First-principles data

We ran r²SCAN on Ta2TiB6 (space group P6/mmm) and found that its mass density is 9.828 g/cm³, its mean nearest-neighbour distance is 1.978 angstrom, its cell parameter a is 5.324 angstrom, its cell length c is 3.267 angstrom and its mean bond length between the Ti site and its 12 nearest neighbours is 2.402 angstrom. We ran HSE on Sn2Si7Ge (space group Cm) and found that its volume is 22.9 Å³ per atom. We ran revTPSS on Lu2Ni2GeSi (space group P-6m2) (remark: doubtful: it includes the strain energy of another functional's geometry) and found that its ΔEf is -0.90 eV per atom. We ran HSE on Tl2SrPbBr6 (space group R3) and found that its calculated energy gap is 4.33 eV. When Zr4Pt3NiGe4 (space group R3m) is calculated with GGA-PBEsol, the bulk modulus B is 156 GPa. We ran GGA-PBEsol on MgZnPtO4 (space group Imma) and found that its conduction-band effective mass is 0.47 m₀. We ran HSE on CuAg7P4 (space group P-43m) and found that its ΔEf is 0.19 eV per atom. When Na2Mg2Si2O7 (space group P-31m) is calculated with GGA-PBEsol, the one-third of the trace of the high-frequency dielectric tensor is 2.868, the directionally averaged long-wavelength refractive index is 1.693 and the extraordinary minus ordinary refractive index is 0.012. Experimentally, Na2Mg2Si2O7 (phase not stated) has a refractive index of 1.646 (at 589 nm, middle principal value). When Ba2AgCu2 (space group R-3m) is calculated with r2SCAN+SOC, the ΔEf is -0.03 eV per atom. When KTaAs2 (space group I-42d) (+0.8% biaxial strain in the (001) plane) is calculated with DD-r2SCANH, the calculated direct gap Eg,dir is 1.224 eV. We ran PET-OMat-S (machine-learned potential) on Cs2Sn2Te5S (space group P1) and found that its VRH shear modulus G is 4.59 GPa, its aggregate Young's modulus Y (VRH) is 11.77 GPa, its highest zone-center phonon frequency of the computed cell is 293.1 cm⁻¹, its enthalpy of mixing ΔH_mix from the P-1 end members CsSnS3 and CsSnTe3 is 17.12 meV per atom, its VRH Poisson's ratio is 0.283 and its polycrystalline longitudinal sound velocity is 1.851 km s⁻¹. We ran optB88-vdW on Hg4S2SeTe (space group I-4) and found that its volume is 30.0 Å³ per atom. When Al5P4Sb (space group Imm2) is calculated with GFN1-xTB (tight binding), the volume is 21.9 Å³ per atom. When Sb2OSeS (space group P1) is calculated with r2SCAN+D3(BJ) (remark: without LO-TO splitting), the highest-frequency Γ mode without LO–TO splitting is 601 cm⁻¹. When Ta5Co (space group Cmmm) is calculated with AM05, the DOS within ~0.2 eV of EF is 0.786 states/eV per atom, the degree of spin polarisation around EF is 2.40 % and the maximum spin magnetic moment on a single atom is 0.697 Bohr magnetons. When ThSiSe (space group I4/mmm) (+4.5% shear strain between [110] and [001]) is calculated with HSE, the calculated energy gap is 0.00 eV. We ran optB88-vdW on InGaZnO4 (IGZO) (space group R3m) (-3% (11-20) biaxial strain, out-of-plane dimension fixed) and found that its calculated direct gap Eg,dir is 1.503 eV. In the lab, unstrained InGaZnO4 (R-3m) shows a band gap of 3.5 eV (single crystal). We ran vdW-DF3-opt2 on InAl2NP2 (space group Imm2) (pressurized to 2 GPa) and found that its calculated energy gap is 0.92 eV. When VCu3 (space group Pm-3m) is calculated with rVV10 (remark: without LO-TO splitting), the highest-frequency Γ mode without LO–TO splitting is 247 cm⁻¹. We ran MACE-MPA-0 (machine-learned potential) on Ta2ZrWC2 (space group P3m1) and found that its ΔEf is -0.45 eV per atom. When Ga2AlP2As (space group P-3m1) is calculated with PET-OMat-S (machine-learned potential), the elastic constant C44 is 39.91 GPa, the VRH Poisson's ratio is 0.300, the polycrystalline longitudinal sound velocity is 5.250 km s⁻¹, the aggregate shear-wave velocity VS is 2.807 km s⁻¹ and the Debye temperature from elastic constants is 358.2 K. We ran MS-B86bl on NiPt3Al8 (space group Pm-3m) and found that its volume is 16.7 Å³ per atom. When Ni5Al3 (space group Cmmm) (+2% isotropic strain within the (100) plane) is calculated with EAM (force field) (remark: doubtful: it relaxed to a cell whose proportions differ from the given one's by over 8%), the volume is 11.1 Å³ per atom. When NiNbTe (space group P3m1) is calculated with r2SCAN+rVV10, the ΔEf is 0.05 eV per atom.